Simulation summary

With HSE06+D3(BJ), we obtain for aluminum monotelluride (C2/m, monoclinic) a cell volume per atom of 29 A^3/atom. With r2SCAN, we obtain for IrBa3O7 (P4/mbm, tetragonal) a cell volume per atom of 16 A^3/atom. With r2SCAN, we obtain for NiPt2Mg (I4/mmm, tetragonal) a cell volume per atom of 14 A^3/atom. Calculations on HgCdMg3SeTe4 (Cm, monoclinic) with HSE06 yield a cell volume per atom of 33 A^3/atom.